Si2C [P3m1] | LDA (remark: doubtful: it includes the strain energy of another functional's geometry) | formation energy 0.10 eV/atom
TiPdSi2 [Pmc2_1] | PBEsol | density of states within about 0.2 eV of the Fermi level 0.434 states/eV per atom